Computed values

Compound  Space group  System  Theory  Surface energy γ [J/m²]
CaNi2Zn3(20-21) surface  P6/mmm  no spin  r2SCAN meta-GGA  1.38